Computed values

r²SCAN+U+rVV10 predicts that the monoclinic Ba<sub>2</sub>TiOF<sub>6</sub> (130) surface (space group Cc) has a surface energy of 0.49 J m-2. r²SCAN+rVV10 predicts that trigonal Sc<sub>4</sub>AsTe<sub>3</sub> (space group P-3m1) has a net magnetization of 0.00 Bohr magnetons per atom. r²SCAN predicts that hexagonal YHf<sub>2</sub>N<sub>3</sub> (space group P6<sub>3</sub>mc) has a cell volume per atom of 12.4 Å³ per atom. Boltzmann equation in r²SCAN gives orthorhombic MgSeO<sub>3</sub> (space group Pnma) a relative coherence contribution to the lattice thermal conductivity at 300 K (BTE, r2SCAN) of 5.64 %, a r2SCAN Boltzmann-transport lattice thermal conductivity anisotropy (highest/lowest direction) at 300 K of 1.05, a lowest principal lattice thermal conductivity at 300 K from the phonon Boltzmann equation with r2SCAN force constants of 5.98 W/(m·K), an average relative linewidth ⟨Γ/ω⟩ at 300 K from the r2SCAN phonon Boltzmann equation of 1.79 % and a lattice thermal conductivity (κ<sub>xx</sub> + κ<sub>yy</sub> + κ<sub>zz</sub>)/3 at 300 K in r2SCAN of 6.17 W/(m·K).